Simulation summary

Be₄C₃Nb (R3̄m, #166) was studied in r²SCAN, where its theoretical density equals 4.32 g/cc, its energy above the lowest-energy combination of other phases equals 47 meV atom⁻¹, its cohesive energy (E_coh) equals 5.89 eV per atom and its electronic density of states at the Fermi level N(EF) equals 0.16 per eV per atom.
Within r²SCAN, Ga₄Hf₃Mo₂ (P6₃/mcm, #193) is found to have a theoretical density of 11.01 g/cc, a cohesive energy (E_coh) of 5.08 eV per atom and an electronic density of states at the Fermi level N(EF) of 0.45 per eV per atom.